DFT results

When a single Sb adatom on W(110) is calculated with r2SCAN+rVV10, the distance to the nearest W atom (at the easiest hop's saddle) is 2.68 Å, the height above the clean surface's outermost atom (at the easiest hop's saddle) is 2.27 Å, the Bader charge (at the easiest hop's saddle) is -0.25 e and the magnitude of its Hirshfeld spin moment (at the easiest hop's saddle) is 0.00 μB.
We ran RPBE//r2SCAN+rVV10 on the reaction C2H5* + H* → C2H6(g) (recombinative desorption) at a threefold atom at the trench's edge and the dimer atom that it bears (Ga-C2H5 and As-H) on otherwise clean GaAs(001)-β2(2×4) surface (surface supercell of 2.55 nm²) (remark: not checked against measurements; the surface rearranged as it relaxed) and found that its reaction energy (to the separated products) is -0.63 eV, its reaction energy (to the adsorbed products, before desorption) is -0.44 eV and its desorption energy of the gaseous product is -0.18 eV.
We ran r2SCAN+rVV10//rev-vdW-DF2 on the reaction Hf(CH3)2(Cp)* → Hf(CH3)(Cp)* + CH3* on Hf/N-terminated HfN(100) (remark: the same calculation in rev-vdW-DF2 missed its lab check; the saddle has no imaginary mode on a rigid slab) and found that its activation barrier from the adsorbed reactant is 0.67 eV.
When an O atom (neighbours Ga at 1.83 Å (which has 4 O), Ga at 1.96 Å (5 O), Ga at 1.97 Å (5 O)) in amorphous ternary oxide containing gallium and zinc in a mole ratio of 5 to 1 (no defects, quench #7, broadening = 1 eV, energy calibrated to expt. ZnO peak) is calculated with r2SCAN with half a core hole (remark: such values missed their lab check; a learned potential made the glass), the onset of the O K-edge absorption (where the cross-section reaches 0.25 Mb) is 532.12 eV, the centroid of the O K-edge absorption (over 528 to 548 eV) is 539.47 eV, the peak energy of the O K-edge absorption (1st of 3 peaks) is 534.6 eV, the peak energy of the O K-edge absorption (2nd of 3 peaks) is 541.7 eV and the peak energy of the O K-edge absorption (3rd of 3 peaks) is 544.5 eV.
We ran r2SCAN on r2SCAN+rVV10 geometries on an O atom (in C5H7CuO2; bonded to C and Cu; one of 2 alike) of the adsorbed product of the step O-H* + Cu(acac)2 → O-Cu(acac)* + Hacac on α-cristobalite SiO2(101) with 4.9 single silanols per nm² (coverage 0.61 per nm²) (remark: the product may have lower forms) and found that its Bader charge of O (ground state) is -1.14 e, its Bader charge of O (with the core hole, counting its charge) is -0.70 e, its adsorbate's gain of Bader electrons with the core hole (which overstates the charge transfer) is 0.25 and its range of the initial-state O 1s shifts over the like atoms (highest less lowest) is 0.08 eV.
When a normal Si-O bond in the near-interface region of SiO2 on the polar faces of 4H-SiC (interface model 4) (1.4 Å into the amorphous SiO2 from interface 1, the Si face, (0001), of 4H-SiC against SiO2, total charge 0, reaction: Si-O + H2 → Si-H + H-O) is calculated with HISS (remark: one path at one site in one model; not checked against measurements), the energy of the initial state relative to the neutral site alone and H2 in the gas is 0.03 eV, the energy of the transition state relative to the neutral site alone and H2 in the gas is 2.49 eV and the energy of the final state relative to the neutral site alone and H2 in the gas is 1.44 eV.
When the complex formed by a fluorine-on-nitrogen substitution and a tin-on-gallium substitution (F_N–Sn_Ga) in gallium nitride (most stable geometry for each charge state) is calculated with HSE06 (remark: the pair may not be bound; not checked against measurements), the relaxation volume (charge +3, Fermi level at the valence band top) is 15.0 Å³, the relaxation volume (charge +3, Fermi level at the conduction band bottom) is 33.3 Å³, the slope of the formation energy with tensile biaxial strain in the (001) plane (charge +3, Fermi level at the valence band top) is -408 meV/% and the slope of the formation energy with tensile strain under uniaxial stress along [100] (charge +3, Fermi level at the valence band top) is -139 meV/%.
We ran optB88-vdW on rev-vdW-DF2 geometries on an ordered monolayer of the thiol C6H6S (R-SH → RS* + ½ H2, R = phenyl) on clean TiC(100) surface (3.57 molecules/nm², 1 per cell) (remark: this kind of calculation missed its lab check; such changes were mostly too negative; noisy by about 0.05 eV) and found that its change in work function on coating is -1.59 eV.